Calculated properties

Q: What does BEEF-vdW give for interstitial H in Au2InAl2Sn [P-4m2] (remark: in a cell of 12 atoms)?
A: The binding energy of one added H atom is -1.03 eV and the volume that one added H atom takes up is 10.3 Å³.

Task: estimate the r2SCAN result for interstitial H in NbOsIrZn [F-43m].
Answer: binding energy of one added H atom -1.13 eV, volume that one added H atom takes up 3.9 Å³ and change of the cell's net moment with one H atom added 0.50 μB

Task: estimate the r2SCAN result for interstitial H in Ho2InGe2 [P4/mbm] (remark: 4f moments left out).
Answer: binding energy of one added H atom -0.41 eV, volume that one added H atom takes up 3.2 Å³ and change of the cell's net moment with one H atom added 0.00 μB

Task: estimate the r2SCAN result for interstitial H in Hf2Co3Ni [R-3m].
Answer: binding energy of one added H atom -0.20 eV, volume that one added H atom takes up 3.0 Å³, change of the cell's net moment with one H atom added -0.11 μB and net moment lost on adding one H atom 0.11 μB

Q: What does r2SCAN give for a H interstitial in Lu15In4TiN20 [R3m, No. 160]?
A: The binding energy of one added H atom is -0.92 eV, the volume that one added H atom takes up is 5.9 Å³ and the change of the cell's net moment with one H atom added is 0.00 μB.

Task: estimate the r2SCAN result for a H interstitial in La15Pt44B16 [P4/mmm, No. 123].
Answer: binding energy of one added H atom 0.31 eV, volume that one added H atom takes up 1.9 Å³ and change of the cell's net moment with one H atom added 0.00 μB

Task: estimate the r2SCAN result for a H interstitial in Sr2AuAl7 [P-4m2, No. 115].
Answer: binding energy of one added H atom -0.12 eV, volume that one added H atom takes up 3.0 Å³ and change of the cell's net moment with one H atom added 0.00 μB

Q: What does r2SCAN give for a H interstitial in Y2Zr11C12 [P-3, No. 147]?
A: The binding energy of one added H atom is 1.54 eV, the volume that one added H atom takes up is -0.3 Å³ and the change of the cell's net moment with one H atom added is -1 μB.

Task: estimate the r2SCAN result for interstitial H in SmBO3 [Pnma] (remark: 4f moments left out).
Answer: binding energy of one added H atom -2.80 eV, volume that one added H atom takes up 4.1 Å³ and change of the cell's net moment with one H atom added 1 μB

Task: estimate the r2SCAN result for a H interstitial in ScNi2P2 [Pnma, No. 62].
Answer: binding energy of one added H atom -0.62 eV, volume that one added H atom takes up 1.4 Å³ and change of the cell's net moment with one H atom added 0.00 μB

Q: What does r2SCAN give for a H interstitial in SmAlO3 [R-3c, No. 167] (remark: 4f moments left out)?
A: The binding energy of one added H atom is -3.57 eV, the volume that one added H atom takes up is 4.4 Å³ and the change of the cell's net moment with one H atom added is 1 μB.

Q: What does r2SCAN give for a H interstitial in Ir2Ga2Ge [Pbcn, No. 60]?
A: The binding energy of one added H atom is -0.52 eV, the volume that one added H atom takes up is 3.1 Å³ and the change of the cell's net moment with one H atom added is 0.00 μB.

Task: estimate the r2SCAN result for a H interstitial in Sc2Co3Ga [R-3m, No. 166].
Answer: binding energy of one added H atom 0.13 eV, volume that one added H atom takes up 1.9 Å³, change of the cell's net moment with one H atom added -0.27 μB and net moment lost on adding one H atom 0.27 μB

Task: estimate the r2SCAN result for a H interstitial in GdMgBO4 [Pnma, No. 62].
Answer: binding energy of one added H atom -2.83 eV, volume that one added H atom takes up 4.1 Å³ and change of the cell's net moment with one H atom added 1 μB

Task: estimate the r2SCAN result for interstitial H in Sm5Pt2Sb [I4/mcm] (remark: 4f moments left out).
Answer: binding energy of one added H atom 1.04 eV, volume that one added H atom takes up 2.5 Å³ and change of the cell's net moment with one H atom added 0.00 μB

Task: estimate the r2SCAN result for interstitial H in alpha-MoSi2 [I4/mmm].
Answer: binding energy of one added H atom -1.34 eV, volume that one added H atom takes up 3.4 Å³ and change of the cell's net moment with one H atom added 0.00 μB